First-principles data

Task: estimate the MACE-MPA-0 (machine-learned potential) result for BaRh2B2 [I4/mmm, tetragonal].
Answer: energy of formation -0.49 eV per atom

Q: What does SevenNet-0 (machine-learned potential) give for Fe2AlGa3 [C2, monoclinic] (remark: doubtful: it relaxed to a cell whose proportions differ from the given one's by over 8%)?
A: The energy of formation is -0.17 eV per atom.

Q: What does GGA-PBEsol give for Al5P3As2 [Imm2, orthorhombic]?
A: The energy of formation is -0.51 eV per atom.

Task: estimate the HSE result for FePTe [P21/c, monoclinic].
Answer: energy of formation -0.09 eV per atom

Q: What does r²SCAN give for Zr3AgZn2 [P4/mmm, tetragonal] (remark: doubtful: it relaxed to a cell whose proportions differ from the given one's by over 8%)?
A: The energy of formation is -0.21 eV per atom.

Task: estimate the MACE-MPA-0 (machine-learned potential) result for Sc6Ni2RuIr3 [C2/m, monoclinic].
Answer: energy of formation -0.80 eV per atom

Task: estimate the GGA-PBEsol result for Ti2Ir [I4/mmm, tetragonal].
Answer: energy of formation -0.72 eV per atom

Q: What does HSE give for AgCu4 [I4/m, tetragonal]?
A: The energy of formation is 0.06 eV per atom.

Q: What does MACE-MPA-0 (machine-learned potential) give for Ag2InGaTeSe3 [P1, triclinic]?
A: The energy of formation is -0.42 eV per atom.

Q: What does RPA@r²SCAN give for CuVN2 [R-3m, rhombohedral]?
A: The energy of formation is -0.09 eV per atom.

Q: What does SevenNet-l3i5+D3(BJ) (machine-learned potential) give for bismuth indate [Pmc21, orthorhombic]?
A: The energy of formation is -1.41 eV per atom.

Task: estimate the PET-OMat-S (machine-learned potential) result for Nb2MoW [Ama2, orthorhombic].
Answer: energy of formation 0.06 eV per atom

Q: What does rSCAN give for CoNiSi2 [Pmn21] (remark: doubtful: it includes the strain energy of another functional's geometry)?
A: The energy of formation is -0.46 eV per atom.

Q: What does OFR2 give for Mg5In [P-62m, hexagonal]?
A: The energy of formation is -0.05 eV per atom.

Q: What does rSCAN give for MoRu3Al2 [P4/mmm, tetragonal]?
A: The energy of formation is -0.51 eV per atom.

Task: estimate the rSCAN result for Ba2GeTe2F2 [P-4m2, tetragonal] (remark: doubtful: it includes the strain energy of another functional's geometry).
Answer: energy of formation -2.31 eV per atom